We ran ωB97M-V//r²SCAN+rVV10 on HfCl4 adsorbed on a full inhibitor layer of (dimethylamino)trimethylsilane (bound by SiMe3(NMe2) + H* → SiC3H9* + C2H7N; 2.7 per nm²), less one molecule per cell, on a-Al₂O₃ (7.2 OH/nm²) (1.11 nm² supercell) (remark: not checked against measurements; one patch of a glass that a learned potential made; the slab has a lower form) and found that its molecular adsorption energy (negative if bound) is -1.97 eV. When Hf₅CuPb₃ (P6₃/mcm) (crystal structure from r2SCAN) is calculated with HSE06 + Boltzmann transport with a constant relaxation time (remark: the same calculation in r2SCAN missed its lab check on Hall coefficients for a constant mean free path; a component's sign depends on the scattering that is assumed; may not be converged; so anisotropic that a polycrystal's value can lie far from the mean), the ordinary weak-field Hall coefficient at 295 K (negative if electron-like) (field along a) is -1.68 ×10⁻¹⁰ m³/C, the ordinary weak-field Hall coefficient at 295 K (negative if electron-like) (field along c) is -2.76 ×10⁻¹⁰ m³/C and the ordinary weak-field Hall coefficient at 295 K (negative if electron-like) (averaged over directions) is -2.04 ×10⁻¹⁰ m³/C. We ran B2GP-PLYP-D3(BJ)//ωB97X-D3(BJ) on the gas-phase dissociative electron attachment e⁻ + TiCl4(NCMe) → TiCl4⁻ + MeCN (NCMe: acetonitrile) (remark: not checked against measurements) and found that its thermochemical threshold energy at 0 K is -2.23 eV. When LaGa₂ (P6/mmm) (crystal structure from r2SCAN) is calculated with r²SCAN + spin-orbit coupling (remark: the lattice has imaginary phonons at 295 K in one or more functionals), the ballistic conductance per area (across the (0001) plane) is 0.325 ×10¹⁵ S/m², the ballistic conductance per area (across the (10-10) plane) is 0.426 ×10¹⁵ S/m², the ballistic conductance per area (across the (11-20) plane) is 0.425 ×10¹⁵ S/m² and the ballistic conductance per area (across the (10-11) plane) is 0.401 ×10¹⁵ S/m². We ran LAK on r²SCAN geometries on a Zn atom (bonded to 4 O; 3.81 Å from the defect) at an O vacancy (charge 0; the missing O was bonded to 1 In, 2 Ga and 1 Zn; nearest metals Ga at 1.5 Å, In at 1.9 Å, Zn at 2.0 Å, Ga at 2.4 Å and In at 3.2 Å) in amorphous In-Ga-Zn oxide (In:Ga:Zn = 2:1:3) (remark: such values missed their lab check; a learned potential made the glass; the sign means little, as η is near 1) and found that its quadrupole coupling C_Q of ⁶⁷Zn is -14.4 MHz. We ran ωB97M-V/SMD//B3LYP-D4 on aqueous-phase Si–C bond cleavage by H2O in Si(OH)₃-C(SiH₃)₃ (SiC or SiCO cluster model) (competing associative path, not the lowest found, 3 extra explicit waters, pure water) (remark: this method missed its lab check) and found that its Gibbs energy barrier at 25 °C (largest rise from the reactants or any minimum reached first) is 128.4 kJ/mol. When thermal ALD of PtSi on Si-terminated PtSi(011) (axes b < a < c) from Pt(MeCp)(CH3)3, then SiH2I2 (doses: 10 Pa for 2 s then 100 Pa for 10 s, with 5 s purges) is calculated with a mean-field microkinetic model on optB88-vdW//rev-vdW-DF2 (worse than guessing on published processes) (remark: this model missed its lab check; growth from the precursor alone may be false; the model has no sink for the precursor's carbon, so any that stays limits growth; saturation is unsure, as dense layers rebuild the surface; no growth of PtSi, with solid C favoured; that may be false, as this functional puts deposition too far uphill; not yet steady), the net Pt growth per cycle (300 °C) is 0.00 atoms/nm², the net Si growth per cycle (300 °C) is 0.00 atoms/nm², the net Pt growth per cycle (400 °C) is 0.11 atoms/nm² and the net Si growth per cycle (400 °C) is 0.11 atoms/nm². We ran detailed balance with unit sticking on optB88-vdW//rev-vdW-DF2 on AlH₂(CH₂CHCH₂) on Al/Ir-terminated IrAl(110) (remark: the same calculation in rev-vdW-DF2 missed its lab check on binding energies; a bond is so stretched that an adsorbate may be little more than its pieces) and found that its log10 of the desorption rate constant in s⁻¹ (200 °C) is -19.9, its log10 of the desorption rate constant in s⁻¹ (300 °C) is -13.5 and its log10 of the desorption rate constant in s⁻¹ (400 °C) is -9.0.